Simulation summary

Compound & Symmetry & System & Functional & Average DOS within approximately ±0.4 eV of the Fermi level [states/eV per atom] \\
\hline
BaMg11Zn & P-1, #2 & neutral Zn-on-Mg antisite (next to 2 Ba, 9 Mg and 1 Zn), 26-site supercell & HSE12 & 0.366 \\